Relaxed structures from a DFT study of interstitial Pd in InAl3As4 (P-43m)

They can include metastable forms and reference structures, such as a clean host or a free molecule. Learned potentials proposed many of the starting structures, and made any amorphous part.

A periodic cell (Al36As48In12Pd), relaxed in r2SCAN:
97
Lattice="5.7807 11.5614 5.7807 5.7807 5.7807 -11.5614 -5.7807 11.5614 -5.7807" pbc="T T T"
As 1.507 18.851 -15.826
Al 2.885 17.335 -14.448
As 4.264 13.076 -13.074
As 1.49 15.832 -13.07
As 4.249 24.641 -13.068
Al 2.886 14.457 -11.56
In -0.004 17.348 -11.562
In 5.776 17.347 -11.564
Al 2.889 20.23 -11.562
In 5.758 23.145 -11.555
In 5.775 5.784 -11.55
In 0.013 11.566 -11.545
As 4.285 10.048 -10.067
As -1.508 15.831 -10.066
As 4.273 15.841 -10.056
As 1.503 18.856 -10.055
As 4.304 21.585 -10.057
As 1.522 13.07 -10.036
As 7.288 24.628 -10.048
Al 2.897 5.774 -8.66
Al 5.784 8.675 -8.663
Al 2.877 11.518 -8.68
Al 0 14.457 -8.668
Al 5.787 14.46 -8.673
Al 2.881 17.34 -8.678
Al 5.803 20.212 -8.669
Al 5.767 26.01 -8.683
Al 2.965 23.013 -8.591
As 7.327 15.889 -7.356
As 4.27 7.298 -7.287
As 1.492 10.047 -7.272
As 7.288 10.063 -7.282
As -1.515 13.077 -7.292
As 4.245 13.063 -7.317
As 1.507 15.841 -7.283
As 4.26 18.855 -7.297
As 1.501 21.582 -7.252
As 7.285 21.615 -7.28
As 4.279 24.626 -7.279
In 0.008 5.783 -5.78
Al -2.894 8.684 -5.763
Al 2.895 8.675 -5.772
In -0.003 11.576 -5.777
In 5.805 11.561 -5.753
Al 8.627 14.439 -5.765
Al -2.894 14.454 -5.775
Al 2.894 14.462 -5.766
In -0.003 17.347 -5.781
In 5.777 17.371 -5.775
Al 2.89 20.211 -5.751
Al 8.669 20.229 -5.778
Pd 5.921 14.486 -5.594
As 1.512 7.289 -4.269
As -1.501 10.065 -4.271
As 4.277 10.064 -4.27
As 1.51 13.066 -4.266
As -1.502 15.839 -4.279
As 10.039 15.838 -4.287
As 7.297 18.846 -4.26
As 1.48 18.858 -4.253
As 4.279 21.617 -4.273
As 7.397 12.974 -4.16
As 4.194 15.898 -4.221
Al 0.011 2.9 -2.891
Al 2.891 5.772 -2.892
Al 0.001 8.672 -2.89
Al 5.776 8.669 -2.887
Al 2.887 11.557 -2.882
Al 5.79 14.443 -2.923
Al 0.002 14.456 -2.891
Al -2.888 17.339 -2.89
Al -0.023 20.25 -2.877
Al 5.779 20.229 -2.887
Al 2.888 23.116 -2.883
Al 2.845 17.403 -2.834
As 1.506 4.281 -1.5
As 4.262 7.29 -1.512
As 1.498 10.055 -1.499
As -1.515 13.072 -1.517
As 4.271 13.08 -1.528
As 7.274 15.837 -1.515
As 1.489 15.854 -1.497
As 4.274 18.871 -1.484
As 1.497 21.62 -1.494
In -0.001 5.793 -0.003
Al 2.887 8.674 0.004
In 5.782 11.583 -0.017
Al 8.657 14.449 -0.006
Al 2.899 14.465 -0.017
As 1.51 7.283 1.509
As 4.278 10.074 1.492
As 1.522 13.075 1.486
As 7.291 13.065 1.512
As 4.281 15.839 1.501
Al 2.936 11.615 2.854
Al 2.892 17.334 2.891
As 4.288 13.087 4.278

A periodic cell (Al18As24In6Pd), relaxed in r2SCAN with forces of up to 0.10 eV/Å left:
49
Lattice="-5.7807 -5.7807 5.7807 -5.7807 5.7807 5.7807 -5.7807 0 -11.5614" pbc="T T T"
As -10.024 -1.511 -7.305
As -7.281 1.518 -7.311
Al -8.652 -2.9 -5.793
In -5.79 0.028 -5.799
Al -8.66 2.89 -5.789
As -10.052 -4.269 -4.289
As -7.269 -1.496 -4.302
As -10.046 1.49 -4.298
Al -11.553 -2.881 -2.913
Al -8.661 -0.007 -2.901
Al -2.864 0.032 -2.947
Al -11.598 2.851 -2.943
As -7.18 -4.219 -1.608
As -10.077 4.224 -1.568
As -15.816 -1.506 -1.519
As -10.035 -1.525 -1.523
As -4.225 -1.483 -1.547
As -13.058 1.481 -1.513
As -7.284 1.498 -1.507
Pd -8.735 -5.599 -0.022
Al -8.656 -2.943 -0.021
In -11.534 -0.021 -0.021
In -5.762 -0.018 -0.033
Al -8.656 2.901 -0.023
As -13.083 -1.476 1.489
As -7.265 -1.523 1.468
As -10.025 1.497 1.465
As -4.249 1.486 1.467
As -7.226 4.242 1.502
As -10.124 -4.19 1.592
Al -11.472 2.949 2.809
Al -5.753 -2.88 2.865
Al -11.635 -2.82 2.932
Al -14.446 0.028 2.9
Al -8.645 -0.012 2.852
Al -2.869 -0.004 2.869
Al -5.722 2.853 2.891
As -7.249 -4.273 4.242
As -10.03 -1.504 4.255
As -7.265 1.489 4.251
Al -8.648 -2.902 5.747
Al -8.65 2.891 5.739
In -11.509 0.019 5.752
In -5.76 -0.017 5.753
As -7.275 4.279 7.248
As -7.277 -1.505 7.256
As -10.023 1.518 7.266
Al -8.657 -0.006 8.647
In -11.54 0.003 11.538

A periodic cell (Al36As48In12Pd), relaxed in r2SCAN with forces of up to 0.11 eV/Å left:
97
Lattice="5.7807 11.5614 5.7807 5.7807 5.7807 -11.5614 -5.7807 11.5614 -5.7807" pbc="T T T"
As 1.499 15.824 -13.069
In -0.004 11.562 -11.554
Al -2.877 14.443 -11.562
Al 2.875 14.443 -11.56
In 0.014 17.34 -11.557
In 5.777 23.125 -11.563
Al 2.887 8.667 -11.535
Al 2.913 20.206 -11.548
As 7.283 12.958 -10.055
As -1.488 15.823 -10.064
As 4.28 21.619 -10.059
As 4.281 10.043 -10.042
As 1.514 13.053 -10.041
As 4.241 15.811 -10.036
As 1.514 18.847 -10.047
Al 2.895 5.767 -8.662
Al -0.003 8.662 -8.656
Al 5.793 8.659 -8.658
Al -2.882 11.547 -8.665
Al 2.883 11.532 -8.658
Al 0.007 14.441 -8.664
Al 2.874 17.329 -8.666
Al 0.015 20.227 -8.673
Al 5.78 20.246 -8.668
Al 2.895 23.104 -8.669
Al 5.785 26.003 -8.673
Al 5.715 14.398 -8.62
As 4.275 7.28 -7.284
As 1.497 10.042 -7.268
As 7.305 10.026 -7.266
As -1.504 13.061 -7.285
As 1.505 15.824 -7.272
As 4.258 18.859 -7.307
As 1.513 21.608 -7.284
As 7.288 21.611 -7.268
As 4.272 24.622 -7.297
As 4.246 13.023 -7.248
As 7.272 15.844 -7.181
As 10.095 18.875 -7.244
In 0.008 5.782 -5.783
Al 2.897 8.66 -5.772
In 5.808 11.545 -5.769
In -5.754 11.552 -5.754
In 0.004 11.56 -5.765
Al -2.878 14.44 -5.766
Al 2.887 14.446 -5.764
Al 8.684 14.432 -5.757
In 0.012 17.325 -5.752
In 5.738 17.38 -5.759
Al 2.891 20.225 -5.776
As 1.52 7.273 -4.265
As -1.506 10.045 -4.28
As 4.29 10.045 -4.275
As 1.514 13.067 -4.264
As 7.297 13.058 -4.254
As -1.486 15.808 -4.257
As 4.276 15.828 -4.266
As 10.064 15.831 -4.268
As 1.525 18.84 -4.262
As 7.285 18.842 -4.253
As 4.28 21.606 -4.273
As -4.246 13.059 -4.245
Al 0.024 2.886 -2.892
Al 2.903 5.752 -2.896
Al 0 8.662 -2.904
Al -2.866 11.542 -2.865
Al 2.895 11.548 -2.905
Al 0.012 14.426 -2.866
Al 5.784 14.444 -2.888
Al -2.87 17.304 -2.869
Al 2.891 17.323 -2.884
Al 0.022 20.215 -2.876
As 1.519 4.262 -1.499
As 4.314 7.242 -1.532
As -1.526 7.294 -1.525
As 1.526 10.029 -1.54
As -1.475 13.036 -1.474
As 4.253 13.078 -1.521
As 1.502 15.84 -1.499
As 7.288 15.825 -1.5
As 4.263 18.841 -1.507
As -1.514 18.853 -1.513
As 1.514 21.61 -1.496
Al 2.939 8.616 -0.064
In -0.037 5.76 -0.036
In 5.802 11.599 -0.041
Al 2.892 14.465 0.001
Al 2.89 20.222 0.008
In 0.052 11.509 0.052
As 4.38 10.067 1.492
As 1.527 13.104 1.528
As 7.307 13.062 1.507
As 4.293 15.83 1.506
As 1.509 18.836 1.51
Pd 1.83 9.731 1.83
Al 2.94 11.625 2.94
Al 2.889 17.322 2.889

A periodic cell (Al18As24In6Pd), relaxed in r2SCAN:
49
Lattice="-5.7807 -5.7807 5.7807 -5.7807 5.7807 5.7807 -5.7807 0 -11.5614" pbc="T T T"
As -10.046 -1.503 -7.293
As -7.287 1.51 -7.293
Al -8.637 -2.87 -5.792
In -11.542 -0.006 -5.776
In -5.779 0.019 -5.786
Al -8.669 2.893 -5.783
In -11.559 5.769 -5.78
As -10.054 -4.252 -4.31
As -10.078 1.54 -4.274
As -7.353 -1.436 -4.207
Al -11.554 -2.892 -2.896
Al -2.877 0.011 -2.889
Al -11.579 2.907 -2.865
Al -5.782 2.888 -2.895
Al -8.72 0.079 -2.843
As -13.133 1.454 -1.574
As -9.992 4.325 -1.569
As -7.262 -4.258 -1.519
As -10.05 -1.508 -1.506
As -4.263 -1.5 -1.523
As -7.284 1.529 -1.484
Al -8.658 -2.894 -0.004
In -11.56 -0.017 -0.008
In -5.778 -0.01 -0.015
Pd -11.579 2.891 0.02
Al -8.696 2.901 0.008
As -10.048 -4.273 1.503
As -13.067 -1.5 1.506
As -7.261 -1.527 1.502
As -1.514 -1.496 1.51
As -4.289 1.498 1.508
As -7.297 4.283 1.499
As -9.985 1.449 1.566
Al -14.417 0.069 2.841
Al -5.758 -2.907 2.888
Al -8.626 -0.069 2.937
Al -2.899 0.01 2.884
Al -11.549 2.907 2.856
Al -5.804 2.881 2.88
As -7.273 -4.274 4.278
As -10.063 -1.532 4.291
As -7.28 1.495 4.288
As -4.295 4.25 4.273
Al -8.676 -2.917 5.783
In -11.571 -0.003 5.768
Al -8.668 2.895 5.775
As -7.276 -1.529 7.261
As -10.049 1.493 7.267
Al -8.713 -0.07 8.621

A periodic cell (Al18As24In6Pd, charge +2, net moment 2 μB), relaxed in HSE06:
49
Lattice="-5.7807 -5.7807 5.7807 -5.7807 5.7807 5.7807 -5.7807 0 -11.5614" pbc="T T T"
As -7.3 -1.504 -10.031
As -7.318 1.498 -7.269
Al -8.805 -2.807 -5.875
In -5.78 0.008 -5.797
Al -8.721 2.887 -5.792
As -10.085 -4.284 -4.273
As -7.314 -1.518 -4.279
As -10.093 1.499 -4.277
Al -11.613 -2.892 -2.882
Al -8.705 0.015 -2.893
Al -2.882 0.017 -2.895
Al -11.588 2.877 -2.887
Al -5.778 2.888 -2.879
Al -5.696 -2.815 -2.812
As -10.029 -1.561 -1.563
As -7.28 -4.279 -1.507
As -4.238 -1.45 -1.458
As -13.129 1.509 -1.478
As -7.303 1.502 -1.518
As -10.114 4.224 -1.466
In -11.496 -0.104 -0.096
Al -8.694 -2.894 0.006
In -5.802 0.013 0.006
Al -8.677 2.881 -0.009
As -10.075 -4.283 1.503
As -13.097 -1.492 1.508
As -7.316 -1.499 1.482
Pd -13.113 1.535 1.501
As -10.095 1.507 1.507
As -4.297 1.512 1.497
As -7.315 4.275 1.492
Al -5.826 -2.894 2.867
Al -8.697 -0.029 2.899
Al -2.916 0.017 2.877
Al -5.814 2.875 2.872
Al -14.538 -0.085 2.965
As -4.364 -1.447 4.219
As -7.284 -4.271 4.287
As -10.052 -1.534 4.27
As -7.331 1.512 4.257
As -4.31 4.244 4.262
In -5.806 5.724 5.744
Al -8.68 -2.904 5.788
In -11.522 -0.056 5.788
In -5.839 0.019 5.778
Al -8.67 2.888 5.794
As -7.307 -1.502 7.288
As -10.075 1.515 7.288
Al -8.726 -0.037 8.673

A periodic cell (Al18As24In6Pd, charge +1, net moment 1 μB), relaxed in HSE06:
49
Lattice="-5.7807 -5.7807 5.7807 -5.7807 5.7807 5.7807 -5.7807 0 -11.5614" pbc="T T T"
As -7.307 -1.518 -10.017
As -7.31 1.51 -7.274
Al -8.799 -2.769 -5.795
In -5.769 0.04 -5.791
Al -8.708 2.871 -5.771
As -10.122 -4.276 -4.272
As -7.291 -1.432 -4.272
As -10.098 1.515 -4.249
Al -11.61 -2.881 -2.877
Al -5.693 -2.808 -2.866
Al -8.683 0.046 -2.874
Al -2.866 0.026 -2.891
Al -5.763 2.869 -2.881
Al -14.493 -0.007 -2.841
Al -11.587 2.887 -2.839
As -7.268 -4.268 -1.537
As -10.037 -1.528 -1.549
As -4.235 -1.454 -1.47
As -7.28 1.514 -1.49
As -10.083 4.253 -1.461
As -13.12 1.526 -1.407
Al -8.673 -2.878 -0.015
In -11.495 -0.091 -0.014
In -5.783 0.014 0.015
Al -8.651 2.897 0.011
As -10.037 -4.267 1.498
As -13.073 -1.554 1.513
As -7.285 -1.508 1.49
As -10.035 1.508 1.513
As -4.285 1.522 1.508
Pd -13.137 1.583 1.521
As -7.28 4.299 1.499
Al -5.806 -2.893 2.888
Al -14.509 -0.081 2.909
Al -8.658 -0.012 2.895
Al -2.904 0.024 2.885
Al -5.794 2.892 2.888
As -4.348 -1.438 4.245
As -7.282 -4.265 4.3
As -10.036 -1.52 4.262
As -7.307 1.52 4.276
As -4.301 4.256 4.295
Al -8.674 -2.884 5.798
In -11.515 -0.028 5.767
In -5.83 0.027 5.803
Al -8.671 2.891 5.8
In -5.815 5.739 5.783
As -7.314 -1.479 7.313
As -10.064 1.512 7.3

A periodic cell (Al18As24In6Pd), relaxed in HSE06:
49
Lattice="-5.7807 -5.7807 5.7807 -5.7807 5.7807 5.7807 -5.7807 0 -11.5614" pbc="T T T"
Al -8.677 0 -8.662
As -7.303 1.509 -7.268
Al -8.671 -2.917 -5.782
In -11.552 -0.007 -5.78
In -5.782 -0.008 -5.795
Al -8.67 2.931 -5.782
As -7.28 -1.512 -4.288
As -10.04 1.509 -4.297
As -10.116 -4.211 -4.224
Al -5.774 -2.883 -2.895
Al -14.468 0.018 -2.861
Al -8.662 -0.001 -2.908
Al -2.881 -0.006 -2.891
Al -11.503 2.933 -2.939
Al -11.626 -2.844 -2.845
Al -5.713 2.832 -2.847
As -13.011 1.562 -1.56
As -7.274 -4.273 -1.519
As -10.05 -1.499 -1.512
As -4.263 -1.512 -1.507
As -7.28 1.488 -1.502
As -10.035 4.3 -1.526
Al -8.666 -2.894 -0.015
Pd -14.45 -0.015 0.014
In -11.533 0.004 0.002
In -5.778 -0.024 -0.005
In -0.02 0.007 -0.012
Al -8.672 2.896 -0.024
As -10.037 -4.298 1.487
As -7.294 -1.508 1.5
As -1.506 -1.497 1.503
As -10.045 1.52 1.501
As -4.281 1.488 1.497
As -7.295 4.278 1.483
As -12.995 -1.565 1.565
Al -14.434 0.017 2.848
Al -5.846 2.835 2.844
Al -5.79 -2.883 2.89
Al -8.679 -0.005 2.883
As -4.335 4.219 4.208
As -7.297 -4.264 4.275
As -10.042 -1.505 4.292
As -4.276 -1.515 4.278
As -7.304 1.482 4.287
Al -8.667 -2.886 5.801
In -11.559 0.005 5.775
Al -8.674 2.886 5.791
As -7.303 -1.475 7.296
As -10.07 1.51 7.293

A periodic cell (Al18As24In6Pd, charge -1, net moment 1 μB), relaxed in HSE06:
49
Lattice="-5.7807 -5.7807 5.7807 -5.7807 5.7807 5.7807 -5.7807 0 -11.5614" pbc="T T T"
Al -8.656 0.048 -8.641
As -10.065 4.284 -7.274
As -7.233 1.464 -7.211
Al -8.748 -2.865 -5.814
Al -8.68 2.877 -5.795
In -5.693 -0.108 -5.671
As -10.101 -4.245 -4.291
As -7.403 -1.508 -4.281
As -10.098 1.531 -4.293
Al -11.611 -2.898 -2.883
Al -5.899 -2.883 -2.869
Al -8.729 0.021 -2.915
Al -2.897 0.094 -2.873
Al -11.616 2.909 -2.932
As -7.289 1.514 -1.56
As -10.08 4.27 -1.592
As -7.371 -4.267 -1.488
As -10.094 -1.488 -1.544
As -13.104 1.541 -1.51
As -4.327 -1.471 -1.408
Al -8.673 2.893 -0.083
Al -8.711 -2.804 0
In -11.631 -0.034 -0.042
In -0.018 0.009 0
In -5.828 0.067 0.031
As -10.069 -4.171 1.512
As -13.126 -1.489 1.502
As -7.294 -1.483 1.515
As -1.547 -1.476 1.496
As -10.112 1.414 1.479
As -4.279 1.521 1.537
As -7.21 4.311 1.494
Pd -9.754 3.953 1.836
Al -5.792 -2.878 2.882
Al -11.579 -2.809 2.881
Al -14.504 0.021 2.856
Al -8.71 -0.013 2.883
Al -5.787 2.897 2.909
As -4.313 -1.463 4.246
As -7.286 -4.229 4.304
As -10.064 -1.491 4.305
As -7.334 1.521 4.26
In -11.567 0.061 5.747
Al -8.689 -2.876 5.815
In -5.817 0.028 5.767
Al -8.694 2.897 5.791
As -7.307 -1.477 7.296
As -10.068 1.518 7.296
Al -8.696 0.024 8.684

A periodic cell (Al18As24In6Pd, charge +4), relaxed in HSE06 with forces of up to 0.13 eV/Å left:
49
Lattice="-5.7807 -5.7807 5.7807 -5.7807 5.7807 5.7807 -5.7807 0 -11.5614" pbc="T T T"
As -7.274 -1.483 -9.998
As -7.326 1.509 -7.237
Al -8.843 -2.782 -5.903
In -5.759 0.017 -5.781
Al -8.73 2.915 -5.785
As -7.323 -1.582 -4.255
As -13.067 -1.495 -4.263
As -10.075 1.513 -4.262
As -10.042 -4.254 -4.238
Al -8.7 0.011 -2.883
Al -2.854 0.038 -2.884
Al -11.57 2.875 -2.872
Al -11.612 -2.88 -2.85
Al -5.614 -2.784 -2.779
As -10.01 -1.559 -1.557
As -7.263 -4.236 -1.541
As -13.158 1.533 -1.452
As -7.282 1.523 -1.537
As -4.193 -1.409 -1.426
As -10.125 4.21 -1.434
In -11.463 -0.092 -0.106
Al -8.689 -2.876 0.019
In -5.784 0.033 0.014
Al -8.656 2.882 -0.016
As -10.063 -4.272 1.518
As -7.301 -1.481 1.477
As -13.096 -1.427 1.532
Pd -13.103 1.526 1.528
As -10.082 1.528 1.53
As -4.277 1.532 1.511
As -7.319 4.287 1.493
Al -11.52 -2.864 2.92
Al -5.822 -2.874 2.868
Al -8.682 -0.047 2.913
Al -2.911 0.022 2.895
Al -5.81 2.882 2.867
Al -14.556 -0.108 3.015
As -4.39 -1.407 4.218
As -7.34 1.536 4.246
As -7.253 -4.248 4.306
As -10.024 -1.528 4.293
As -4.309 4.247 4.263
In -5.792 5.716 5.744
Al -8.656 -2.902 5.805
In -11.485 -0.07 5.812
In -5.844 0.052 5.791
Al -8.636 2.908 5.808
As -10.054 1.546 7.302
Al -8.727 -0.062 8.674

A periodic cell (Al18As24In6Pd, charge +3, net moment 1 μB), relaxed in HSE06 with forces of up to 0.11 eV/Å left:
49
Lattice="-5.7807 -5.7807 5.7807 -5.7807 5.7807 5.7807 -5.7807 0 -11.5614" pbc="T T T"
As -7.289 -1.503 -9.999
As -7.309 1.505 -7.258
Al -8.831 -2.747 -5.846
In -5.762 0.033 -5.782
Al -8.721 2.879 -5.785
As -10.056 -4.26 -4.252
As -7.303 -1.495 -4.259
As -10.095 1.514 -4.26
As -13.077 -1.488 -4.249
Al -11.606 -2.882 -2.86
Al -8.695 0.04 -2.881
Al -2.854 0.035 -2.881
Al -5.643 -2.769 -2.812
Al -11.57 2.884 -2.847
As -7.26 -4.245 -1.568
As -10.012 -1.546 -1.565
As -7.29 1.517 -1.51
As -4.206 -1.419 -1.435
As -13.152 1.546 -1.404
As -10.106 4.237 -1.443
In -11.476 -0.121 -0.066
Al -8.685 -2.881 -0.003
In -5.791 0.032 0.018
Al -8.66 2.892 -0.007
As -10.046 -4.27 1.513
As -13.086 -1.509 1.513
As -7.3 -1.496 1.479
As -10.085 1.531 1.518
As -4.282 1.526 1.509
Pd -13.101 1.551 1.509
As -7.308 4.294 1.492
Al -11.537 -2.896 2.912
Al -5.821 -2.88 2.88
Al -8.687 -0.038 2.897
Al -2.905 0.031 2.889
Al -5.804 2.884 2.871
Al -14.526 -0.121 2.956
As -4.376 -1.411 4.224
As -7.337 1.529 4.246
As -7.257 -4.255 4.315
As -10.031 -1.535 4.275
As -4.307 4.24 4.281
Al -8.664 -2.896 5.808
In -11.486 -0.062 5.794
In -5.85 0.042 5.79
Al -8.648 2.901 5.805
In -5.791 5.718 5.769
As -10.056 1.536 7.307
Al -8.725 -0.048 8.705

A periodic cell (Al18As24In6Pd, charge -2), relaxed in HSE06:
49
Lattice="-5.7807 -5.7807 5.7807 -5.7807 5.7807 5.7807 -5.7807 0 -11.5614" pbc="T T T"
As -7.313 1.491 -7.317
In -5.736 0.077 -5.81
Al -8.661 2.828 -5.765
Al -8.646 -2.825 -5.719
As -10.211 -4.269 -4.265
As -7.309 -1.322 -4.304
As -10.106 1.518 -4.267
Al -11.621 -2.876 -2.888
Al -8.649 0.114 -2.88
Al -11.573 2.902 -2.884
Al -5.784 2.864 -2.891
Al -2.932 -0.064 -2.811
As -4.39 -1.652 -1.657
As -9.961 -1.578 -1.586
As -13.047 1.48 -1.598
As -15.818 -1.503 -1.489
As -10.053 4.26 -1.492
As -7.253 1.526 -1.44
As -7.32 -4.282 -1.332
In -5.688 -0.079 -0.074
In -11.31 -0.027 -0.064
In -0.052 -0.015 -0.018
Al -8.627 2.92 0.033
Al -8.66 -2.872 0.092
Pd -13.553 0.86 0.875
As -10.029 -4.284 1.549
As -13.039 -1.617 1.471
As -7.249 -1.454 1.525
As -1.533 -1.519 1.495
As -9.935 1.514 1.528
As -4.293 1.505 1.481
As -7.259 4.304 1.545
Al -12.155 2.331 2.329
Al -5.786 -2.879 2.887
Al -8.607 0.024 2.933
Al -2.91 -0.005 2.855
Al -5.767 2.899 2.904
Al -14.442 0.061 2.976
As -7.304 -4.273 4.253
As -10.05 -1.491 4.264
As -4.275 -1.509 4.267
As -7.264 1.541 4.322
Al -8.732 2.977 5.727
Al -8.677 -2.89 5.765
In -11.519 -0.007 5.822
In -5.776 -0.011 5.777
As -7.314 -1.496 7.26
As -10.046 1.541 7.28
Al -8.682 0.01 8.639

A periodic cell (Al18As24In6Pd, charge +2), relaxed in HSE06:
49
Lattice="-5.7807 -5.7807 5.7807 -5.7807 5.7807 5.7807 -5.7807 0 -11.5614" pbc="T T T"
As -7.306 -1.527 -9.995
As -7.308 1.504 -7.276
Al -8.828 -2.715 -5.779
In -5.765 0.056 -5.787
Al -8.721 2.848 -5.781
As -10.094 -4.266 -4.265
As -7.287 -1.418 -4.264
As -13.09 -1.476 -4.237
As -10.114 1.514 -4.246
Al -11.609 -2.879 -2.864
Al -5.664 -2.766 -2.87
Al -2.85 0.031 -2.883
Al -8.685 0.062 -2.873
Al -5.752 2.852 -2.878
Al -14.511 -0.034 -2.825
Al -11.578 2.887 -2.812
As -7.265 -4.249 -1.608
As -10.03 -1.52 -1.562
As -4.22 -1.435 -1.458
As -7.284 1.516 -1.489
As -10.089 4.259 -1.448
As -13.159 1.55 -1.349
Al -8.68 -2.874 -0.034
In -11.488 -0.13 -0.008
In -5.784 0.024 0.015
Al -8.652 2.901 0.001
As -10.02 -4.267 1.498
As -13.074 -1.591 1.503
As -7.282 -1.514 1.473
As -10.053 1.522 1.512
As -4.283 1.523 1.506
Pd -13.133 1.566 1.507
As -7.287 4.307 1.487
Al -5.811 -2.888 2.891
Al -14.507 -0.139 2.891
Al -8.667 -0.034 2.881
Al -2.906 0.028 2.886
Al -5.797 2.889 2.873
As -4.366 -1.416 4.24
As -7.261 -4.261 4.32
As -10.027 -1.536 4.255
As -7.328 1.524 4.251
As -4.313 4.237 4.3
Al -8.669 -2.887 5.809
In -11.488 -0.05 5.761
In -5.852 0.038 5.796
Al -8.662 2.895 5.799
In -5.804 5.715 5.795
As -10.061 1.524 7.303

A periodic cell (Al18As24In6Pd, charge +2, net moment 2 μB), relaxed in DD-RSH-CAM with forces of up to 0.11 eV/Å left:
49
Lattice="-5.7807 -5.7807 5.7807 -5.7807 5.7807 5.7807 -5.7807 0 -11.5614" pbc="T T T"
As -7.3 -1.504 -10.029
As -7.318 1.499 -7.268
Al -8.807 -2.805 -5.877
In -5.783 0.007 -5.794
Al -8.719 2.89 -5.791
As -10.082 -4.283 -4.272
As -7.314 -1.523 -4.279
As -10.09 1.5 -4.277
Al -11.613 -2.894 -2.883
Al -8.702 0.012 -2.896
Al -2.881 0.018 -2.896
Al -11.588 2.875 -2.887
Al -5.78 2.89 -2.881
Al -5.694 -2.812 -2.809
As -10.025 -1.565 -1.567
As -7.281 -4.279 -1.509
As -4.234 -1.448 -1.455
As -13.13 1.51 -1.478
As -7.304 1.503 -1.521
As -10.117 4.22 -1.463
In -11.493 -0.105 -0.1
Al -8.694 -2.896 0.005
In -5.803 0.015 0.006
Al -8.677 2.878 -0.009
As -10.075 -4.282 1.504
As -13.097 -1.488 1.509
As -7.317 -1.5 1.482
Pd -13.114 1.536 1.503
As -10.097 1.508 1.509
As -4.296 1.513 1.497
As -7.316 4.274 1.493
Al -5.827 -2.894 2.866
Al -8.698 -0.029 2.897
Al -2.915 0.018 2.878
Al -5.814 2.875 2.872
Al -14.541 -0.088 2.969
As -4.366 -1.445 4.216
As -7.284 -4.27 4.287
As -10.052 -1.535 4.269
As -7.333 1.512 4.255
As -4.308 4.243 4.261
In -5.805 5.724 5.746
Al -8.68 -2.903 5.787
In -11.523 -0.055 5.787
In -5.84 0.021 5.779
Al -8.669 2.887 5.795
As -7.308 -1.503 7.289
As -10.073 1.515 7.289
Al -8.725 -0.037 8.674

A periodic cell (Al18As24In6Pd, charge +1, net moment 1 μB), relaxed in DD-RSH-CAM:
49
Lattice="-5.7807 -5.7807 5.7807 -5.7807 5.7807 5.7807 -5.7807 0 -11.5614" pbc="T T T"
As -7.307 -1.519 -10.015
As -7.312 1.511 -7.273
Al -8.8 -2.768 -5.795
In -5.77 0.041 -5.79
Al -8.708 2.874 -5.771
As -10.122 -4.277 -4.272
As -7.29 -1.435 -4.271
As -10.097 1.516 -4.248
Al -11.61 -2.882 -2.879
Al -5.691 -2.805 -2.862
Al -8.682 0.045 -2.875
Al -2.865 0.027 -2.891
Al -5.763 2.872 -2.881
Al -14.491 -0.005 -2.839
Al -11.59 2.884 -2.837
As -10.032 -1.533 -1.555
As -7.268 -4.269 -1.541
As -4.231 -1.452 -1.468
As -7.281 1.515 -1.491
As -10.086 4.248 -1.459
As -13.12 1.525 -1.403
Al -8.67 -2.881 -0.018
In -11.489 -0.094 -0.02
In -5.784 0.015 0.016
Al -8.651 2.896 0.012
As -10.036 -4.265 1.498
As -13.073 -1.55 1.513
As -7.288 -1.508 1.49
As -10.036 1.508 1.513
As -4.284 1.523 1.508
Pd -13.133 1.579 1.521
As -7.281 4.299 1.499
Al -5.806 -2.894 2.887
Al -14.514 -0.083 2.913
Al -8.659 -0.012 2.895
Al -2.904 0.024 2.885
Al -5.794 2.893 2.888
As -4.349 -1.438 4.243
As -7.282 -4.264 4.3
As -10.037 -1.52 4.262
As -7.307 1.521 4.275
As -4.3 4.257 4.293
Al -8.674 -2.883 5.798
In -11.517 -0.025 5.766
In -5.83 0.028 5.803
Al -8.671 2.89 5.801
In -5.816 5.739 5.784
As -7.316 -1.479 7.314
As -10.064 1.512 7.3

A periodic cell (Al18As24In6Pd), relaxed in DD-RSH-CAM:
49
Lattice="-5.7807 -5.7807 5.7807 -5.7807 5.7807 5.7807 -5.7807 0 -11.5614" pbc="T T T"
Al -8.677 -0.001 -8.662
As -7.303 1.509 -7.269
Al -8.671 -2.915 -5.783
In -11.552 -0.007 -5.78
In -5.782 -0.008 -5.795
Al -8.67 2.928 -5.782
As -7.28 -1.512 -4.287
As -10.04 1.509 -4.296
As -10.114 -4.212 -4.224
Al -5.773 -2.883 -2.895
Al -14.469 0.018 -2.863
Al -8.662 -0.001 -2.907
Al -2.881 -0.007 -2.891
Al -11.504 2.933 -2.939
Al -11.624 -2.844 -2.845
Al -5.714 2.833 -2.847
As -13.013 1.562 -1.56
As -7.274 -4.272 -1.519
As -10.05 -1.499 -1.512
As -4.262 -1.512 -1.508
As -7.281 1.488 -1.502
As -10.034 4.299 -1.527
Al -8.666 -2.894 -0.015
Pd -14.45 -0.015 0.014
In -11.534 0.004 0.002
In -5.778 -0.024 -0.006
In -0.02 0.008 -0.012
Al -8.672 2.896 -0.024
As -10.036 -4.298 1.488
As -7.296 -1.508 1.501
As -1.507 -1.497 1.503
As -10.044 1.52 1.502
As -4.281 1.488 1.496
As -7.295 4.277 1.483
As -12.997 -1.566 1.565
Al -5.844 2.836 2.845
Al -5.79 -2.883 2.89
Al -14.433 0.016 2.851
Al -8.68 -0.006 2.884
As -4.334 4.22 4.209
As -7.298 -4.263 4.274
As -10.042 -1.507 4.291
As -4.276 -1.515 4.276
As -7.305 1.483 4.286
Al -8.668 -2.886 5.801
In -11.559 0.004 5.774
Al -8.673 2.886 5.791
As -7.303 -1.476 7.297
As -10.07 1.511 7.292
